| Compound | Symmetry | System | Theory | Remark | Result |
|---|---|---|---|---|---|
| CdSnI4 | C2/m | - | GLLB-SC | - | hole effective mass (harmonic mean over directions) 0.876 m0 |
| CaHfTa2O8 | P2 | ε = -2.4% along [001], all other strain components zero | PBE | doubtful | hole effective mass (harmonic mean over directions) 2.869 m0 |
| Al3As2Sb | P3m1 | - | PBE | - | hole effective mass (harmonic mean over directions) 0.219 m0; G_VRH 35.01 GPa; isotropic Young's modulus in the Voigt–Reuss–Hill (VRH) scheme 87.80 GPa; elastic constant C11 111.3 GPa; elastic constant C12 35.36 GPa |
| PbGeO2 | Cm | - | LDA | doubtful | hole effective mass (harmonic mean over directions) 2.108 m0 |
| MgPbO2 | P4mm | - | SCAN | - | hole effective mass (harmonic mean over directions) 1.288 m0 |
| ZrSn2S6 | - | sheet | vdW-DF-cx | - | hole effective mass (harmonic mean over directions) 0.329 m0 |
| WMoO6 | P21/m | -2% uniaxial deformation along [001] | PBE | - | hole effective mass (harmonic mean over directions) 1.738 m0 |
| Ba3ZrSn2O9 | P4/mmm | -1.2% biaxial strain in the (001) plane | PBEsol | - | hole effective mass (harmonic mean over directions) 1.721 m0 |